At the r2SCAN+U level, MgBeTi2V2O8 (Cmc2_1) shows a maximum atomic magnetic moment μ_max of 1.81 μB, a J_s of 0.00 T and an energy change from FM to the most stable non-FM ordering of -8 meV per magnetic atom.

Measurements on Sn (I41/amd) find a density of 7.287 g/cm³ (298 K) and a cohesive energy of 303 kJ/mol (atomisation enthalpy). According to r2SCAN, β-Sn (I41/amd) has a D_calc of 7.15 g/cc, a decomposition energy (negative if stable) of 126 meV per atom, a cohesive energy E_c of 3.13 eV/atom and a Fermi-level density of states of 0.44 per eV per atom.

At the r2SCAN+rVV10 level, HfNbONS2 (P2_1) shows a volume of 14.7 Å^3/atom.

According to B3LYP, Li2Ti3Pt2AuAl3 (Imm2) has a formation energy from the elements of -0.92 eV/atom.

According to HSE06, LiBa3CeMgCd4As7 (R3m) (temperature: 300) has a maximum directional lattice thermal conductivity κ_lat at T = 300 K (BTE with HSE06 force constants) of 2.92 W m⁻¹ K⁻¹, a Tr(κ_L)/3 of the isotope-pure crystal at 300 K from the phonon Boltzmann equation with HSE06 of 2.50 W m⁻¹ K⁻¹, a four-phonon scattering fraction for heat-carrying phonons at 300 K (BTE, HSE06) of 5.7 %, a phonon mean-free-path at a normalised accumulated thermal conductivity of 0.5 at 300 K (Peierls–Boltzmann equation, HSE06) of 32.2 nm, a lattice contribution to the a-axis thermal conductivity at 300 K (HSE06 + BTE) of 2.92 W m⁻¹ K⁻¹ and a κ_L along b at 300 K (BTE, HSE06) of 2.92 W m⁻¹ K⁻¹.

At the r2SCAN+rVV10 level, the (111) surface of K2SnCl2F2 (Pnma) shows a surface formation energy of 0.25 J m⁻².

At the r2SCAN level, ZrMnB4 (P6/mmm) shows a volume of 9.0 Å^3/atom.

According to r2SCAN, LiAgF4 (C2/c) has a total magnetic moment per atom of 0.00 μB/atom.

According to r2SCAN+rVV10 with independent particles and HSE06's gap, where absorption reaches 1 per μm, Mg3Ga2Te4 (I4_1/amd) (remark: 0.57 eV above the gap) has an absorption onset (α = 1 μm⁻¹) of 1.22 eV.

At the r2SCAN level, the (11-24) surface of YZrB4 (P6/mmm) shows a surface formation energy of 2.58 J m⁻².

At the a switching path (energies and Berry phases in r2SCAN+rVV10) level, orthorhombic lithium selenoindate shows an ideal switching field of 100.8 MV/cm.

At the r2SCAN+rVV10 level, Ba2CdTe3 (Pnma) shows a total magnetic moment per atom of 0.00 μB/atom.